Ga<sub>4</sub>Te<sub>2</sub>SeS (P3m1, #156), Ga-site Si (site 3 of 8), doped with 12.5% silicon by HSE06 hybrid DFT (remark: doubtful: the moment doesn't fit the electron count, so bands are partly filled on this k-mesh) → calculated largest E<sub>g</sub> near the Fermi energy 0.297 eV, calculated ε(lowest unoccupied) − ε(highest occupied) 0.000 eV, net magnetic moment of the simulation cell (spin only) 0.623 μB, largest local magnetic moment (spin contribution) 0.091 μB
IrTiO<sub>4</sub> (P2<sub>1</sub>/c, #14), (010) surface, 9.7 Å thick layer by GGA-PBEsol → γ<sub>surf</sub> 1.49 J m-2
ordered Hg<sub>0.25</sub>Zn<sub>0.75</sub>S (P3m1, #156), (11-20) surface, 7.7 Å thick layer by PBE+D3(BJ) (remark: doubtful: it includes the strain energy of another functional's geometry) → γ<sub>surf</sub> 0.48 J m-2
SnO<sub>2</sub> (P3<sub>2</sub>21, #154), (0001) surface, 8.5 Å thick layer by GGA-PBE → EA 5.76 eV; vs measured: SnO2 (P42/mnm): electron affinity 4.45 eV